DFT results

compound & symmetry & system & functional & remark & result \\
\hline
TaSiCSn & P3m1 & - & SCAN & - & density of states within about 0.4 eV of the Fermi level 0.666 states/eV per atom \\
ordered Mg0.625Hg0.375 & P63/mcm & shear strain of +3% between the [1-100] and [11-20] directions & revTPSS & doubtful & density of states within about 0.4 eV of the Fermi level 0.314 states/eV per atom \\
Re2BiCsO8 & P-3m1 & (0001) biaxial strain, ε = -3% & r2SCAN meta-GGA & - & density of states within about 0.4 eV of the Fermi level 0.426 states/eV per atom; energy relative to the unstrained cell 5.909 meV/atom; mean in-plane stress, positive in tension -1.484 GPa \\
Nb4AlTe8 & F-43m & +3% biaxial strain in the (111) plane & DFT (PBE) & - & density of states within about 0.4 eV of the Fermi level 0.540 states/eV per atom \\